Calculated properties

transition-state theory on PBEsol with r2SCAN+rVV10's prefactor predicts that a sodium adatom on copper (110) (remark: the same calculation in r2SCAN+rVV10 missed its lab check on barriers; only a scale, as the barrier is under 3 kT) has an adatom hop rate per path along the easy diffusion direction at 25 °C of 1.8e+11 s⁻¹, an adatom hop rate per path along the easy diffusion direction at 100 °C of 2.8e+11 s⁻¹, an adatom hop rate per path along the easy diffusion direction at 250 °C of 4.5e+11 s⁻¹ and an adatom hop rate per path along the easy diffusion direction at 400 °C of 5.9e+11 s⁻¹.

HSE06-D3(BJ)//r2SCAN+rVV10 gives the etch step (*Ge)(*GeH)2GeH + Br(g) → (*Ge)(*GeH)2Ge• + HBr(g) (Br• taking H) on Ge(110) surface with each topmost Ge atom bonded to one H atom (1.36 nm² cell) (remark: its electronic state is in doubt; its k-points omit Γ, so the gap may be too wide; other bonds change too; the etchant has already bound at the start; the saddle may be that of another motion) a computed Eg of the thin slab at the TS, surface states included of 0.09 eV.